Computed values

2H-SnS$_2$, -1% uniaxial strain along [1-100] by r²SCAN+D3(BJ) => strain energy 0.942 meV atom⁻¹, uniaxial stress σ (positive in tension) -1.286 GPa
monoclinic SnGeSi$_2$O$_8$ in Pm, #6, -1.5% biaxial strain in the (100) plane by SevenNet-l3i5 (machine-learned potential) => strain energy 5.674 meV atom⁻¹, direction-averaged in-plane stress σ$_{ip}$ (positive for tension) -6.411 GPa
PbGePBr in Pmn21, +1% biaxial strain in the (010) plane by rev-vdW-DF2 => strain energy 1.236 meV atom⁻¹, direction-averaged in-plane stress σ$_{ip}$ (positive for tension) 0.762 GPa
orthorhombic TaV$_2$CN$_2$ in Amm2, #38, -1.6% biaxial strain in the (001) plane by PET-OMAD-S (machine-learned potential) => strain energy 10.32 meV atom⁻¹, direction-averaged in-plane stress σ$_{ip}$ (positive for tension) -11.89 GPa